DFT results

r²SCAN+rVV10 gives HfNbSnS6 (space group R3) an average volume per atom of 22.2 A^3/atom.

DFT-PBEsol gives Fe3SiO (space group Cmcm) a heat of formation of -0.45 eV/atom.

rev-vdW-DF2 predicts that SnAu2H8 (space group P-1) (ε_[100] = -1.6%, uniaxial) (remark: doubtful: the average over energy may be far from the value at the Fermi level itself, and can even change the other way) has a density of states within about 0.4 eV of the Fermi energy of 0.058 states/eV per atom.

GLLB-SC predicts that Mg2Cd8S6TeSe3 (space group Pm) has an effective mass of electrons of 0.17 m_e.

DFT-PBEsol predicts that Ba3SrPd2O6 (space group C2) has an average volume per atom of 16.5 A^3/atom.

r²SCAN+D4 gives Au5Zn (space group P-62m) a calculated electronic band gap of 0.00 eV.

PET-MAD-S 1.6 (machine-learned potential) gives Mo4Pt5Pd (space group P4/mmm) a G_VRH of 114.9 GPa, a VRH-averaged elastic modulus E of 297.3 GPa, an elastic stiffness coefficient c11 of 439.9 GPa, an elastic stiffness coefficient c12 of 106.3 GPa, an elastic stiffness coefficient c13 of 167.0 GPa and an elastic stiffness coefficient c33 of 397.3 GPa.

DFT (r2SCAN) gives Cs2FeBrF6 (space group I4/mmm) ((101)-layered antiferromagnetic order) a magnetic moment of 0.00 μB per atom.

DFT-PBEsol gives In3Al2GaN5Sb (space group Cm) (on the lattice of In3Al2GaN5As) a calculated electronic band gap of 0.00 eV.

DFT-PBEsol predicts that Pd5AuSn3 (space group P63/mcm) (at 5 GPa) has a density of states within about 0.4 eV of the Fermi energy of 0.324 states/eV per atom.

hybrid DFT (HSE06) gives niobium diphosphide (space group C2/m) (+2% biaxial strain parallel to (001)) an E_strain of 13.85 meV/atom and a mean in-plane stress σ∥ (positive = tensile) of 6.080 GPa.

vdW-DF-C09 gives a 2D sheet of zinc iodide an E_vac − E_CBM of 4.00 eV.

DFT-PBEsol gives Co2Pt4AuCu (space group P4mm) (+1.5% biaxial strain in the (110) plane) a relative change in the (110) interplanar spacing of -1.836 %.

v2-sregTM predicts that orthorhombic tridymite (SiO2) (space group C2221) has an effective mass of electrons of 0.57 m_e. In experiments on SiO2 (amorphous), the electron mass is 0.5 m_e (film, tunnelling effective mass, thermally grown thin oxide, Fowler-Nordheim tunnelling).

HISS predicts that Nb2FeNi9 (space group P4/mmm) has a magnetic moment of 0.59 μB per atom.

PET-OMat-S (machine-learned potential) gives Zr2IrAu (space group Pmc2_1) a lowest zone-center optical phonon frequency (negative if imaginary) of 64.93 cm⁻¹.

GW (G0W0@r²SCAN) gives Ga4B3As7 (space group R3m) (+1% biaxial strain parallel to (0001)) a calculated minimum vertical band gap of 0.881 eV.

DFT-PBEsol gives TaMoW2 (space group Fm-3m) (remark: doubtful) an average vF of 8.068 10⁵ m/s.

PET-MAD-S 1.6+D3(BJ) (machine-learned potential) predicts that Ga3AlSe3S (space group P3m1) (-0.75% biaxial strain parallel to (0001)) has an E_strain of 1.090 meV/atom and a mean in-plane stress σ∥ (positive = tensile) of -1.001 GPa.

WC gives NbNiGe (space group Pnma) (+2% biaxial strain in the (001) plane) a density of states within about 0.4 eV of the Fermi energy of 0.625 states/eV per atom.

PBEsol+DMFT gives cesium tetrabromomanganate(II) (space group I4/mmm) (remark: not the ground state) a calculated electronic band gap of 3.85 eV.

r²SCAN0 predicts that BaCuPSe4 (space group I-4) has a calculated electronic band gap of 3.18 eV.

r²SCAN+rVV10 predicts that Pd12AuSn3 (space group P4/mmm) has a density of states within about 0.4 eV of the Fermi energy of 0.692 states/eV per atom.

MACE-MPA-0 (machine-learned potential) gives BaHgSb2 (space group P4/nmm) (remark: doubtful: it relaxed to a cell whose proportions differ from the given one's by over 8%) an average volume per atom of 32.7 A^3/atom.